Computed values

Crystal, Symmetry, Case, Functional, Remark, Result
Mn₄CrO₈, "C2/m, #12", "neutral Mn vacancy (VMn) (site 1 of 3), calculated in a cell of 26 atoms", HSE06, not the ground state, "near-Fermi-level density of states (DOS, window half-width ≈ 0.4 eV) 0.011 states/eV per atom; net spin magnetisation per cell 29 μB; largest single-site spin moment (m_max) 4.271 μB"
NbMo₂Se₂Te₄, "P3m1, #156", "I at the Te position (ITe) (site 3 of 4), 1 of 16 replaced", mBEEF, "doubtful: the cells may differ in a second way, such as a distortion that only some of them made, so their differences needn't come from the stated change", "near-Fermi-level density of states (DOS, window half-width ≈ 0.4 eV) 0.407 states/eV per atom"
ZrV₇C₄S₄, "C2/m, #12", short dopant–dopant distance, HSE06, -, "near-Fermi-level density of states (DOS, window half-width ≈ 0.4 eV) 0.364 states/eV per atom"
4H-Ag, "P6₃/mmc, #194", "substitutional Mg atom (MgAg) (site 1 of 2), 1 of 48 replaced", LDA, -, "near-Fermi-level density of states (DOS, window half-width ≈ 0.4 eV) 0.265 states/eV per atom"
Ba₂Au₃Ge, "Pmm2, #25", -, LDA, -, "near-Fermi-level density of states (DOS, window half-width ≈ 0.4 eV) 0.550 states/eV per atom"
Ca₂Zn₃In, "Cm, #8", -, optB88-vdW, -, "near-Fermi-level density of states (DOS, window half-width ≈ 0.4 eV) 0.484 states/eV per atom"
Pd₃AuP₈, "R3̄, #148", -, r²SCAN, -, "near-Fermi-level density of states (DOS, window half-width ≈ 0.4 eV) 0.351 states/eV per atom"
LaNiIn, "P31m, #157", "Au at the Ni position (AuNi) (6-fold site), 1 of 9 replaced", AM05, -, "near-Fermi-level density of states (DOS, window half-width ≈ 0.4 eV) 0.714 states/eV per atom"